First-principles data

Compound & Space group & Method & Formation energy [eV/atom] & measured \\
\hline
KMnHO & I2$_1$2$_1$2$_1$, orthorhombic & r²SCAN+rVV10 & -1.1 & - \\
Ca$_6$Sn$_5$Si$_7$O$_{30}$ & P$\bar{1}$, triclinic & r²SCANh & -2.8 & - \\
Na$_4$EuTe$_3$ & I4/mcm, tetragonal & DFT (PBE) & -1.0 & - \\
Fe$_2$Pd$_4$As & P$\bar{4}$m2, tetragonal & DFT (r2SCAN) & -0.1 & - \\
Lu$_2$RuC$_2$ & Pnma, orthorhombic & DFT (r2SCAN) & -0.5 & - \\
Cs$_5$Co$_2$O$_7$ & Cmcm, orthorhombic & r²SCAN+U & -1.3 & - \\
CdMn$_3$S$_4$ & Cmmm, orthorhombic & DFT (r2SCAN) & -1.0 & - \\
TlBi$_2$O$_4$Br & P4/mmm, tetragonal & vdW-DF-cx & -1.1 & - \\
NaCaPt$_2$P$_2$ & Pmc2$_1$, orthorhombic & DFT (r2SCAN) & -1.0 & - \\
Pa$_2$VO$_6$ & C2/m, monoclinic & DFT (r2SCAN) & -3.5 & - \\
CdInV$_2$O$_6$ & Pmn2$_1$, orthorhombic & DFT (r2SCAN) & -2.1 & - \\
Rb2PdI5Br & Fmm2 & r²SCAN+rVV10 & -0.9 & - \\
AgBSe$_2$ & I$\bar{4}$2d, tetragonal & DFT (PBE) & -0.1 & - \\
Pd$_8$As & Cmmm, orthorhombic & DFT (PBE) & -0.2 & - \\
yttrium oxide bromide & P4/nmm, tetragonal & r²SCAN+D3 & -3.3 & - \\
Ba$_2$AuAlGe$_2$ & Imm2, orthorhombic & DFT (PBE) & -0.6 & - \\
YAuSn & P63mc & DFT (PBE) & -0.8 & - \\
double perovskite Ba$_2$CeBiO$_6$ & C2/m, monoclinic & r²SCAN+U & -2.8 & - \\
CsLi$_3$Cd$_2$Se$_4$ & I$\bar{4}$m2, tetragonal & DFT (r2SCAN) & -1.2 & - \\
Cs$_2$TlTaS$_4$ & P2$_1$2$_1$2, orthorhombic & r²SCAN+rVV10 & -1.3 & - \\
Pr$_4$Lu$_2$O$_9$ & C2/m, monoclinic & DFT (r2SCAN) & -3.7 & - \\
devitrite (Na$_2$Ca$_3$Si$_6$O$_{16}$) & - & DFT (r2SCAN) & -3.1 & formation enthalpy = -8363.8 kJ/mol, or -3.2106 eV/atom (298 K) \\
LaAuSb & P63mc & DFT (r2SCAN) & -1.0 & - \\
TaMn4Co10Ge5 & I4/m & DFT (r2SCAN) & -0.2 & - \\